DFT results

| Compound | Space group | Case | Theory | Remark | Result |
|---|---|---|---|---|---|
| GaN(10-10) terminated by one OH per top Ga and one H per top N, loaded with 6.1 HF/nm² | - | 0.99 nm² cell | rev-vdW-DF2//r²SCAN+rVV10 | a rebuilt layer, which a real surface needn't reach | modification-induced vacuum level shift, measured against the potential deep inside the slab -0.52 eV |
| clean Rh(111) surface | - | F atom (bonded to Ta, and to Rh of the surface; one of 2 alike) of intact adsorbed TaF5, coverage 1.01 per nm² | PBEsol ΔSCF on r²SCAN+rVV10 geometries | not checked against measurements | ΔEB(F 1s) + Φ(adsorbate-free surface), relative to the average over 5 F bonded to Ta in gaseous TaF5 -3.73 eV |
| InAl3P4 | P-43m | substitutional C on the Al site (CAl), an ordered alloy | HSE06 | a charge may not be stable; this method missed its lab check on levels | emission linewidth at 300 K for hole capture by the 0 charge state 0.54 eV |
| amorphous In-Ga-Zn oxide (In:Ga:Zn = 3:1:1) | - | Ga atom (bonded to 5 O; to 6 O without the defect; 3.57 Å from the defect) at interstitial H (charge -1; as H on metal; nearest metals In at 1.8 Å, In at 2.2 Å, In at 2.8 Å, Ga at 3.6 Å and In at 3.6 Å) | r²SCAN | such values missed their lab check; a learned potential made the glass; the structure isn't a minimum in HSE06; usually not the lowest form at this charge; includes a lasting rearrangement of the glass | gallium-71 quadrupolar coupling C_Q -19.5 MHz; electric-field-gradient (EFG) asymmetry η 0.11 |
| polar o-HfO2 co-doped with cation-site Sc (3.12%) and anion-site H (1.56%) | - | stress-free, one quasi-random Hf31ScO63H cell, uniform polarization reversal with oxygen crossing the cation planes, through Pbcm | GGA-PBEsol | the same calculation in r2SCAN+rVV10 missed its lab check; real films switch at far lower fields | intrinsic switching field from the maximum slope of the energy path, forward 17.5 MV/cm; intrinsic Ec from the steepest slope of the path (backward) 17.5 MV/cm |
| amorphous SiO2 with 4.1 OH per nm² | - | band of the Hf-O stretch of O bonded to C and Hf (mixed with the O-C stretch of CH3 bonded to O; one mode per cell) at the reacting site after the step O-H* + O-Hf(OMe)3* → (O)2Hf(OMe)2* + MeOH (earlier: Hf(OMe)4 monomer binds at O-H and loses OMe as MeOH), 1.5 nm² cell | GGA-PBEsol | one small patch, and a learned potential made the glass; the product may have lower forms | mean internuclear distance r of the bonds taking part in the stretch 1.894 Å |
| P adatom on bare TaC(100) | - | - | transition-state theory on rev-vdW-DF2 with r²SCAN+rVV10's prefactor | the same calculation in r2SCAN+rVV10 missed its lab check on barriers | jump rate per path along the easiest diffusion direction at 25 °C 0.00044 s⁻¹; jump rate per path along the easiest diffusion direction at 100 °C 0.53 s⁻¹; jump rate per path along the easiest diffusion direction at 250 °C 1700 s⁻¹; jump rate per path along the easiest diffusion direction at 400 °C 150000 s⁻¹ |
| Si dangling bond (backed by one Ge, one O and one Si) with added OH near the interface of HfO2/SiO2 on Si0.5Ge0.5(001) strained to Si | - | 0.4 Å into the Si0.5Ge0.5 from interface 4, the lower (001) face of Si0.5Ge0.5 against SiO2 | HISS | one site in one model; the site was built around H, so may be tight; a lower structure may be missing; not checked against measurements | Eb (positive if bound) relative to an isolated OH radical at fixed charge 0 5.27 eV; energy released on binding a free OH radical, EF at the VBM of Si0.5Ge0.5 5.27 eV; Eb (>0 bound, free OH radical reference) at midgap EF of Si0.5Ge0.5 5.27 eV; binding energy (positive if bound) relative to a free OH radical, Fermi level at the CBM of Si0.5Ge0.5 5.12 eV |